{"compound": "tetragonal Zr2PtSi2", "space_group": "P4/mbm, no. 127", "system": "Ir-for-Pt substitution, 1 out of 6", "method": "BEEF-vdW", "substitutional energy [eV]": -0.11}
{"compound": "hexagonal CrCoGe", "space_group": "P63/mmc, no. 194", "system": "Si-for-Ge substitution, 1 out of 12", "method": "rVV10", "remark": "doubtful: it includes the strain energy of another functional's geometry", "substitutional energy [eV]": -0.68}
{"compound": "orthorhombic SrSnO3", "space_group": "Imma, no. 74", "system": "Fe-for-Sn substitution, 1 out of 6", "method": "DFT-HSE06", "substitutional energy [eV]": 1.88}
{"compound": "cubic Ti3Cu3O", "space_group": "Fd-3m, no. 227", "system": "Se-for-O substitution, 1 out of 4", "method": "MACE-MPA-0 (machine-learned potential)", "substitutional energy [eV]": 4.77}